Calculated properties

Calculations on L12 LuAl₃ with PBEsol, at 300 K with vibrations yield a vibrationally corrected PBEsol equilibrium volume at room temperature of 18.06 Å^3/atom.

Calculations on L12 TiAl₃ with PBEsol, at 300 K with vibrations yield a vibrationally corrected PBEsol equilibrium volume at room temperature of 15.60 Å^3/atom.